Calculated properties

| Compound | Case | Theory | Remark | Activation barrier relative to the adsorbed state [eV] | ETS relative to separated reactants [eV] | Eb,rev referenced to the adsorbed products [eV] | Ea,overall incl. desorption (largest energy increase from any state to a later one) [eV] |
|---|---|---|---|---|---|---|---|
| alpha-cristobalite SiO2 (101) surface, single silanol coverage 4.9 /nm² | reaction O-H* + CoCp(CO)2 → O-Co(CO)2* + CpH (first ligand exchange), in-plane supercell area 1.63 nm² | RPBE//r2SCAN+rVV10 | r2SCAN+rVV10 missed its lab check on barriers; a spin crossing wasn't calculated | 2.14 | 2.18 | 0.63 | 2.18 |